When HfMn6Co6 (Immm) is calculated with r2SCAN meta-GGA, the magnetic polarization J is 2.06 T and the spin polarisation P(E_F) is -49 %.